Simulation summary

- O₂ on a clean Zn monolayer on Ru(0001) under -4.5% strain: the mean of r²SCAN and BEEF-vdW O2 dissociation barrier 0.064 eV, O2 dissociative adsorption energy -3.22 eV, work function before O2 arrives 4.70 eV